formula & case & functional & remark & Arrhenius activation energy of molecular desorption (250 °C) [eV] & log10 of the rate constant of molecular desorption in s⁻¹ (150 °C) & log10 of the rate constant of molecular desorption in s⁻¹ (250 °C) \\
\hline
amorphous SiO$_{2}$ surface bearing 4.1 OH groups per nm² & bis(acetylacetonato)dicarbonylruthenium adsorbed on a full inhibitor layer of (dimethylamino)trimethylsilane (bound by SiMe3(NMe2) + H* → SiC3H9* + C2H7N; 2.8 per nm²), 1.45 nm² supercell & transition-state theory on rev-vdW-DF2//r2SCAN+rVV10 & not checked against measurements; one patch of a glass that a learned potential made; the slab has a lower form; with estimated vibrations & 0.63 & 11.2 & 12.6 \\